Simulation summary

At the LDA level, polar orthorhombic (Pca21) Hf0.5Zr0.5O2 with Zn on 3.12% of the cation sites and compensating vacancies on 1.56% of the O sites ((111) film at -2% biaxial strain, one quasi-random Zr16Hf15ZnO63 cell, uniform polarization reversal through the tetragonal structure) (remark: not checked against measurements; the tetragonal structure is distorted) shows a ΔEsw (switching barrier) of 39.1 meV per formula unit, an end-point energy difference of the switching path (final minus initial) at fixed dopant arrangement of 12.4 meV per formula unit and a Ps = ΔP/2 along the c axis of 54.7 μC/cm2.

At the r2SCAN level, Pca2₁ ZrO2 with Sc on 3.12% and V on 3.12% of the cation sites (σ = 0, Zr30ScVO64 SQS (one configuration), homogeneous P reversal through Pbcm, O anions traversing the metal planes) (remark: not checked against measurements) shows a ΔEsw (switching barrier) of 140.3 meV per formula unit, an end-point energy difference of the switching path (final minus initial) at fixed dopant arrangement of -1.1 meV per formula unit and a Ps = ΔP/2 along the c axis of 73.1 μC/cm2.

At the PBEsol level, (Mg, Ti)-codoped w-Al0.75Sc0.25N with Mg on 8.33% and Ti on 8.33% of cation sites (stress-free, one Al28Sc12Ti4Mg4N48 SQS, homogeneous ferroelectric reversal along the path through the layered-hexagonal nonpolar reference) (remark: not checked against measurements) shows a ΔEsw (switching barrier) of 32.9 meV per formula unit, an end-point energy difference of the switching path (final minus initial) at fixed dopant arrangement of 10.2 meV per formula unit and a Ps = ΔP/2 along the c axis of 105.5 μC/cm2.

According to r2SCAN+rVV10, neodymium-doped ZrO2 in the polar Pca2_1 phase, Nd on 6.25% of cation sites with compensating V_O on 1.56% of O sites (Zr30Nd2O63 SQS (one configuration), (001) film strained biaxially by +2%, collective polarization reversal, anions crossing the cation planes, Pbcm-mediated) (remark: not checked against measurements) has a ΔEsw (switching barrier) of 135.1 meV per formula unit, an end-point energy difference of the switching path (final minus initial) at fixed dopant arrangement of 5.2 meV per formula unit and a Ps = ΔP/2 along the c axis of 69.1 μC/cm2.